We ran PBEsol ΔSCF on r2SCAN+rVV10 geometries on a surface Zn atom (bonded to 3 O, and to O of the adsorbate; 0.1 Å above the adsorbate-free surface's top heavy atom) beside reacted MoO2Cl2 (split into ClMoO2 (on O and Zn) and Cl (on Zn)) on adsorbate-free wurtzite-type ZnO(10-10) (surface coverage 0.75 nm⁻²) (remark: its lab check passed, but had no case like this; other products may be lower) and found that its binding energy offset of the zinc 2p3/2 photoemission peak from the substrate's own peak is 0.40 eV.

When a Zn atom (in C2H5Zn; bonded to C, and to Ge of the surface) of reacted ZnEt2 (split into C2H5Zn (on Ge) and C2H5 (on Si)) on pristine Si$_{0.5}$Ge$_{0.5}$(100) with buckled dimers in a p(2×2) arrangement (surface coverage 0.82 nm⁻²) is calculated with HSE06 ΔSCF on r2SCAN+rVV10 geometries (remark: not checked against measurements; one random arrangement of the alloy; other products may be lower), the Zn 2p3/2 binding-energy shift from the gas-phase ZnEt2 reference (Zn bonded to 2 C) is -0.92 eV.

We ran HSE06 ΔSCF on r2SCAN+rVV10 geometries on a surface Zn atom (bonded to 4 O; 2.6 Å below the adsorbate-free surface's top heavy atom) beside intact adsorbed (3-dimethylaminopropyl)dimethylindium on amorphous InGaZnO4 with 6.9 OH per nm² (coverage 0.86 per nm²) (remark: its lab check passed, but had no case like this; one small patch, and a learned potential made the glass; the surface is metastable, as it has a lower form; partly dissociated, with a bond stretched by over 18%; a bond of the surface opens) and found that its binding energy offset of the zinc 2p3/2 photoemission peak from the substrate's own peak is -0.06 eV.

We ran PBEsol ΔSCF on r2SCAN+rVV10 geometries on a Zn atom (in C2H5Zn; bonded to C, and to 2 O of the surface) of the adsorbed product of the step O-H* + ZnEt2 → O-ZnEt* + C2H6 on hydroxylated bixbyite Y2O3(111), with 3.1 bridging OH per nm² (coverage 0.52 per nm²) (remark: not checked against measurements; the product may have lower forms) and found that its Zn 2p3/2 binding-energy shift from the gas-phase ZnEt2 reference (Zn bonded to 2 C) is -2.49 eV.